MgCdSc3Ag (space group I4/mmm), +2% biaxial strain in the (110) plane | DFT-LDA | near-Fermi-level density of states (DOS, window half-width ≈ 0.4 eV): 1.103 states/eV per atom
Fe2Au5Si (space group Pbam) | PBEsol+SOC (remark: not the ground state) | near-Fermi-level density of states (DOS, window half-width ≈ 0.4 eV): 0.900 states/eV per atom | maximum spin magnetic moment on a single atom: 2.954 Bohr magnetons | maximum absolute site-resolved orbital moment m_orb: 0.052 Bohr magnetons
Fe10CoPt intermetallic (space group P-1, no. 2) | HSE06 hybrid DFT | near-Fermi-level density of states (DOS, window half-width ≈ 0.4 eV): 0.383 states/eV per atom | spin polarization near E_F: -42.29 % | maximum spin magnetic moment on a single atom: 3.166 Bohr magnetons
Ni5Al (space group Pmmn) | r2SCAN meta-GGA | near-Fermi-level density of states (DOS, window half-width ≈ 0.4 eV): 0.942 states/eV per atom | spin polarization near E_F: -52.95 % | G_H: 94.50 GPa | E_VRH: 245.6 GPa | maximum spin magnetic moment on a single atom: 0.482 Bohr magnetons | ν_H: 0.299
TiSn2NbSe8 (titanium tin niobium selenide) (space group P3m1, no. 156), -3% (0001) biaxial strain | OFR2 | near-Fermi-level density of states (DOS, window half-width ≈ 0.4 eV): 0.288 states/eV per atom
Al6N4PAs (space group P3m1, no. 156), using the Ga6N4PAs cell parameters | GGA-PBEsol | near-Fermi-level density of states (DOS, window half-width ≈ 0.4 eV): 0.125 states/eV per atom | G_H: 53.79 GPa | E_VRH: 137.2 GPa | C11: 170.5 GPa | C12: 48.61 GPa | C13: 73.01 GPa
La4Ni8AgAuSb6 (space group I-42m, no. 121) | r2SCAN meta-GGA | near-Fermi-level density of states (DOS, window half-width ≈ 0.4 eV): 0.533 states/eV per atom
Hf3Co6B3Si2Ge (space group Fmm2, no. 42) | r2SCAN meta-GGA | near-Fermi-level density of states (DOS, window half-width ≈ 0.4 eV): 0.436 states/eV per atom
CrS2 (space group Pa-3) | rev-vdW-DF2 | near-Fermi-level density of states (DOS, window half-width ≈ 0.4 eV): 0.313 states/eV per atom | spin polarization near E_F: -68.50 % | maximum spin magnetic moment on a single atom: 2.336 Bohr magnetons | ΔE vs. 1T structure: 19.70 meV/atom
Ir2Ta intermetallic (space group Pnma, no. 62) | N12 | near-Fermi-level density of states (DOS, window half-width ≈ 0.4 eV): 0.565 states/eV per atom
NiVO4 (nickel vanadium oxide) (space group P2/c, no. 13), 3 GPa | GGA-PBEsol | near-Fermi-level density of states (DOS, window half-width ≈ 0.4 eV): 0.443 states/eV per atom | spin polarization near E_F: 32.17 % | maximum spin magnetic moment on a single atom: 0.564 Bohr magnetons
Cu4Ag2Al9 (space group C2) | WC | near-Fermi-level density of states (DOS, window half-width ≈ 0.4 eV): 0.313 states/eV per atom
Ta2TiSi3C6 (space group P3m1, no. 156) | DFT-LDA (remark: doubtful: the average over energy may be far from the value at the Fermi level itself, and can even change the other way) | near-Fermi-level density of states (DOS, window half-width ≈ 0.4 eV): 0.317 states/eV per atom
Sc2Cu9Ga (space group P4/mmm), on the lattice of Sc2Co9Ga | BEEF-vdW | near-Fermi-level density of states (DOS, window half-width ≈ 0.4 eV): 0.560 states/eV per atom
Ni8PdAu3 intermetallic (space group P-6m2, no. 187) | optPBE-vdW | near-Fermi-level density of states (DOS, window half-width ≈ 0.4 eV): 1.809 states/eV per atom | spin polarization near E_F: -50.95 % | maximum spin magnetic moment on a single atom: 0.684 Bohr magnetons
Zr5TaRu8Ga2 intermetallic (space group P2/m, no. 10), +2.4% (100) biaxial strain | GGA-PBEsol | near-Fermi-level density of states (DOS, window half-width ≈ 0.4 eV): 0.311 states/eV per atom | ΔE vs. the undeformed cell: 18.19 meV/atom | direction-averaged in-plane stress σ_ip (positive for tension): 7.477 GPa